the reaction CH3N(CH3)CH2C(CH2)O* → CH3N(CH3)CHC(CH2)O* + H* on Cu(111) / optB88-vdW//rev-vdW-DF2 (remark: not checked against measurements) / energy change of the surface reaction, each species adsorbed on its own 0.45 eV
adsorbed acetylacetonate decomposing to CH<sub>3</sub>C(O)CC(CH<sub>3</sub>)O* + H* on an Al/Rh-terminated RhAl(110) slab, acac: acetylacetonate / RPBE//rev-vdW-DF2 (remark: not checked against measurements) / energy change of the surface reaction, each species adsorbed on its own -0.39 eV
clean Si(001) 2×1, reaction SiH2Cl2(g) → SiHCl2* + H* (dissociative adsorption) at neighbouring atoms of two dimers in one row (bare Si and bare Si), 2.36 nm² cell / rev-vdW-DF2//r2SCAN+rVV10 (remark: not checked against measurements; the path was followed in a higher electronic state) / E(product) − E(separated reactants) -1.87 eV
reaction Ta(Cp)* + H* → Ta* + CpH* on Al-terminated Al3Ta(110) / RPBE//rev-vdW-DF2 (remark: this method puts whole depositions too far uphill) / energy change of the surface reaction, each species adsorbed on its own 2.31 eV
bare ruthenium(0001), reaction HfCp2Me2 → Hf(C5H5)2Me* + Me* (HfCp2Me2 = bis(cyclopentadienyl)dimethylhafnium), 1.01 nm² cell / rev-vdW-DF2//r2SCAN+rVV10 (remark: not checked against measurements) / ΔE<sub>r</sub> for forming the adsorbed products from the non-interacting reactants -2.76 eV
CCN(a) → CN(a) + C(a), Al<sub>3</sub>Sc(111), Al/Sc termination / r2SCAN+rVV10//rev-vdW-DF2 (remark: not checked against measurements; an adsorbed atom has sunk below the surface; the surface itself rearranges) / energy change of the surface reaction, each species adsorbed on its own -0.03 eV
wurtzite CoO(0001) with 5.7 bridging OH per nm² (a model of cobalt's native oxide), reaction OH* + aniline → NHPh* + H2O, 1.40 nm² cell / HSE06-D3(BJ)//r2SCAN+rVV10 (remark: not checked against measurements) / ΔE<sub>r</sub> for forming the adsorbed products from the non-interacting reactants -0.84 eV / reaction energy including product desorption, relative to the separated reactants 0.11 eV / energy required to desorb the gaseous product 0.95 eV
fluorinated α-Al2O3(0001), with 15.3 F per nm², ligand transfer F* + Hhfac → hfac* + HF, which hands hfac to a top Al atom (originally bonded to 3 O and 3 F), 1.37 nm² cell / r2SCAN+rVV10 (remark: not checked against measurements; the ligand ends on another atom) / reaction energy at infinite separation of both reactants and products 1.83 eV
phosphorus-doped oxide (PSG) with 1 P per 8 Si (Si<sub>32</sub>P<sub>4</sub>O<sub>74</sub> cell), reaction P-O + HF → P-F + H-O of one molecule with one P-O bond, at one 1.56 Å bond picked as typical, with the attacked P bonded to 4 O, and the leaving O to 1 P and 1 Si at an angle of 143° to the bond / rev-vdW-DF2 on r2SCAN+rVV10 geometries (remark: the same calculation in r2SCAN+rVV10 missed its lab check on reaction energies; the glass is a bond-switching model) / reaction energy ΔE referenced to the isolated molecule and the bare glass, negative if favorable -0.13 eV
CH<sub>3</sub>C(CH<sub>2</sub>)CH<sub>2</sub>(ads) → CH<sub>3</sub>C(CH)CH<sub>2</sub>(ads) + H(ads) on the Mo(321) surface / rev-vdW-DF2 (remark: not checked against measurements) / energy change of the surface reaction, each species adsorbed on its own -0.30 eV
the reaction Al(C2H5)(Cp)* → Al(Cp)* + C2H5* on Al/Ir-terminated IrAl(110) / RPBE//rev-vdW-DF2 (remark: this method puts whole depositions too far uphill) / energy change of the surface reaction, each species adsorbed on its own -0.11 eV
reaction of adsorbed RuHCl₃ with adsorbed H to form adsorbed RuCl₃ and adsorbed H₂ on the Al-terminated (100) facet of RuAl / rev-vdW-DF2 (remark: this method puts whole depositions too far uphill; a bond is so stretched that an adsorbate may be little more than its pieces) / energy change of the surface reaction, each species adsorbed on its own 1.13 eV
pristine TiN(100), reaction WF6 → WF5* + F* at a full inhibitor layer of acetic acid (bound by AcOH → C2H3O2* + ½ H2; 5.6 per nm²), 1.78 nm² cell / optB88-vdW//r2SCAN+rVV10 (remark: not checked against measurements; other bonds change too; the inhibitors move aside, over an unknown barrier) / ΔE<sub>r</sub> for forming the adsorbed products from the non-interacting reactants -0.72 eV
SiOCH model surface of methylated a-SiO<sub>2</sub> (2.8 Si-CH<sub>3</sub>/nm², 1.4 OH/nm²), reaction O-H* + Ru(cymene)(chd) → O-Ru(cymene)(chd·H)* (Ru(cymene)(chd) = (1,3-cyclohexadiene)(p-cymene)ruthenium), 1.45 nm² cell / r2SCAN+rVV10 (remark: not checked against measurements; one patch of a glass that a learned potential made; the slab may have a lower form) / ΔE<sub>r</sub> for forming the adsorbed products from the non-interacting reactants -0.70 eV
the reaction SiBrCl2* → SiCl2* + Br* on Si-terminated Mo3Si(110) / optB88-vdW//rev-vdW-DF2 (remark: not checked against measurements) / energy change of the surface reaction, each species adsorbed on its own 0.07 eV
Si<sub>0.5</sub>Ge<sub>0.5</sub>(100) 2×1 with a single H bonded to each dimer atom, etch step (*Ge)2(*SiH)GeH + H(g) → (*Ge)(*SiH)GeH2 + *Ge• (H• breaking the Ge-Ge back bond), 1.22 nm² cell / r2SCAN+rVV10 (remark: not checked against measurements; one random arrangement of the alloy) / energy of the product relative to the separated reactants -1.07 eV
fragmentation of surface-bound Zr(CH<sub>2</sub>)(CH<sub>3</sub>) into Zr(CH<sub>3</sub>) and CH<sub>2</sub> adsorbates on ZrSi<sub>2</sub>(021) (Si as the terminating layer, unit cell edges c < a < b) / optB88-vdW//rev-vdW-DF2 (remark: this method puts whole depositions too far uphill) / energy change of the surface reaction, each species adsorbed on its own 0.26 eV
reaction HMe-amd* → Me-amd* + H* on Al/Co-terminated CoAl(110), HMe-amd: N,N'-dimethylacetamidine, Me-amd: N,N'-dimethylacetamidinate / optB88-vdW//rev-vdW-DF2 (remark: not checked against measurements) / energy change of the surface reaction, each species adsorbed on its own -0.62 eV
bare tungsten(110), reaction Hf(NO3)4 → HfN4O12* (with its ring open) at a full inhibitor layer of bis(dimethylamino)dimethylsilane (bound by SiMe2(NMe2)2 → SiC4H12N* + C2H6N*; 1.3 per nm²), less one molecule per cell,, 1.48 nm² cell / r2SCAN+rVV10 (remark: not checked against measurements; a product has no bond to the surface, and might desorb; other bonds change too) / ΔE<sub>r</sub> for forming the adsorbed products from the non-interacting reactants -19.16 eV
(2×1)-reconstructed Ge(100) carrying one Cl on every dimer atom, etch step (*Ge)GeCl3 + *Ge-Cl → *Ge-*Ge + GeCl4(g), where the two that stay were already bonded before the step (GeCl4 leaving, with a neighbour's Cl; once the site has reacted with 2 Cl2), 1.28 nm² cell / RPBE//r2SCAN+rVV10 (remark: r2SCAN+rVV10 missed its lab check on desorption; includes the strain of a crowded layer) / energy of reaction with the products at infinite separation -2.58 eV
hydroxylated monoclinic ZrO<sub>2</sub>(-111) facet bearing 4.5 bridging OH groups per square nanometer, reaction [C2H5O]* + Hf(NMe2)4 → NMe2* + [C2H5O]Hf(NMe2)3 (Hf(NMe2)4 = tetrakis(dimethylamido)hafnium) at a full inhibitor layer of ethanol (bound by EtOH + OH* → C2H5O* + H2O; 4.5 per nm²), less one molecule per cell,, 1.33 nm² cell / rev-vdW-DF2//r2SCAN+rVV10 (remark: not checked against measurements) / reaction energy including product desorption, relative to the separated reactants 1.87 eV
CH<sub>3</sub>CHCH(ads) → CH<sub>3</sub>CCH(ads) + H(ads) on Si-terminated NiSi<sub>2</sub>(111) / r2SCAN+rVV10//rev-vdW-DF2 (remark: not checked against measurements) / energy change of the surface reaction, each species adsorbed on its own 0.33 eV
reaction AlH* → Al* + H* on Al-terminated θ-CuAl2(001) / optB88-vdW//rev-vdW-DF2 (remark: this method puts whole depositions too far uphill) / energy change of the surface reaction, each species adsorbed on its own 0.00 eV
SiBrCl<sub>3</sub>(ads) → SiCl<sub>3</sub>(ads) + Br(ads) on Si-terminated TaSi<sub>2</sub>(10-12) / RPBE//rev-vdW-DF2 (remark: not checked against measurements) / energy change of the surface reaction, each species adsorbed on its own -0.73 eV